First-principles data

| formula | space group | system | method | lattice constant a [Å] | c [Å] | average nearest-neighbor distance at the 6-coordinate dopant site [Å] | change in average atomic volume [%] |
|---|---|---|---|---|---|---|---|
| C1 Hf2 N2 Ti1 | P3m1, no. 156 | P_C center, 1 in every 4 substituted | r2SCAN | 3.224 | 7.759 | 2.398 | 3.959 |